{"compound": "Hf₄SnGeSi₂O₁₆", "space_group": "P-4m2", "system": "neutral Sn_Hf (site 3 of 3), cell size N_atoms = 24", "method": "HSE06@PBE", "calculated largest spacing between adjacent energy levels near the Fermi level [eV]": 4.381, "calculated E_gap (HOMO-LUMO) [eV]": 4.381}
{"compound": "21R-SiC", "system": "N_C (site 5 of 7), doped with 14.3% nitrogen", "method": "GGA-PBE", "calculated largest spacing between adjacent energy levels near the Fermi level [eV]": 0.773, "calculated E_gap (HOMO-LUMO) [eV]": 0.000, "observed": "undoped SiC (21R, R3m): band gap = 2.86 eV (4.2 K, indirect, exciton gap (exciton binding energy not added))"}
{"compound": "MgZnO2", "space_group": "P3m1", "system": "Cu substituting for Zn (site 1 of 2), 1 in 8", "method": "HSE03", "calculated largest spacing between adjacent energy levels near the Fermi level [eV]": 1.548, "calculated E_gap (HOMO-LUMO) [eV]": 0.000, "total spin moment per cell [μ_B]": 1, "largest local spin magnetic moment μ_spin [μ_B]": 0.624, "observed": "Mg0.5Zn0.5O (alloy): band gap = 4.5 eV (film)"}
{"compound": "WMo₃Se₈", "space_group": "Pmm2", "method": "HSE06@PBE", "calculated largest spacing between adjacent energy levels near the Fermi level [eV]": 1.325, "calculated E_gap (HOMO-LUMO) [eV]": 1.325}
{"compound": "GeSi₅N₈", "space_group": "Pm", "system": "Ga_Si (site 4 of 5), 1/10 substitution", "method": "PBE+D3", "remark": "doubtful: the moment doesn't fit the electron count, so bands are partly filled on this k-mesh", "calculated largest spacing between adjacent energy levels near the Fermi level [eV]": 3.923, "calculated E_gap (HOMO-LUMO) [eV]": 0.000}
{"compound": "Ge₂SiN₄", "space_group": "Fd-3m", "method": "HSE06@PBE", "calculated largest spacing between adjacent energy levels near the Fermi level [eV]": 2.940, "calculated E_gap (HOMO-LUMO) [eV]": 2.940}
{"compound": "PbFCl-type CaFBr", "space_group": "P4/nmm", "system": "neutral Br vacancy, 24-atom cell", "method": "HSE06@PBE", "calculated largest spacing between adjacent energy levels near the Fermi level [eV]": 4.022, "calculated E_gap (HOMO-LUMO) [eV]": 0.615, "total spin moment per cell [μ_B]": 1, "largest local spin magnetic moment μ_spin [μ_B]": 0.024}
{"compound": "Cd₂PCl", "space_group": "P3m1", "system": "Bi_Cd (3-fold site), doped with 16.7% bismuth", "method": "PBE+D3(BJ)", "calculated largest spacing between adjacent energy levels near the Fermi level [eV]": 0.498, "calculated E_gap (HOMO-LUMO) [eV]": 0.000}